When rhombohedral Pb5SSe2Te2 (R3m, No. 160) is calculated with RPBE (remark: doubtful), the direction-averaged hole mass mh (harmonic mean) is 0.115 mₑ.

We ran DFT-HSE06 on In3AlAs2PSb (Amm2) and found that its theoretical VBM–CBM gap is 0.72 eV.